Calculated properties

In experiments on TaCl4 (C2/m), the density is 4.35 g/cm³ (monoclinic). When tantalum tetrachloride [No. 12] is calculated with r2SCAN, the volumetric mass density is 4.09 g/cm³, the signed distance to the hull of all other phases (positive above) is 16 meV per atom and the cohesive energy is 4.20 eV/atom.